Crystal, Symmetry, System, Functional, DOS within ~0.4 eV of EF [states/eV per atom]
hexagonal Ta2N, #162, "Y-on-Ta substitution (Y_{Ta}), 1 in every 18 substituted", r2SCAN meta-GGA, 0.285